Simulation summary

When an O vacancy near the interface of amorphous HfO2 on amorphous In3GaZn2O8 (2.0 Å into the amorphous HfO2 from interface 1, at a site bonded to 2 Hf + 1 Zn) is calculated with HSE06 (remark: one site in one model; one charge is only metastable; the carrier is trapped on other atoms nearby; not converged with the cell's size; a lower structure may be missing; this method missed its lab check; includes rebonding), the ε_vert(+1→+2) − E_VBM(a-In3GaZn2O8) is 1.40 eV, the energy gained by relaxing the defect in charge state +2 from the geometry of charge state +1 is 1.59 eV and the mass-weighted displacement ΔQ between charge states +2 and +1 is 10.3 amu^½ Å.
When near-interface oxygen vacancy in a-Al2O3/a-In3GaZn2O8 (0.4 Å into the amorphous Al2O3 from interface 2, at a site bonded to 2 Al + 2 Zn) is calculated with HSE06 (remark: one site in one model; one charge is only metastable; a lower structure may be missing; this method missed its lab check; includes rebonding), the ε_vert(+1→+2) − E_VBM(a-In3GaZn2O8) is 1.26 eV, the energy gained by relaxing the defect in charge state +2 from the geometry of charge state +1 is 3.19 eV and the mass-weighted displacement ΔQ between charge states +2 and +1 is 10.4 amu^½ Å.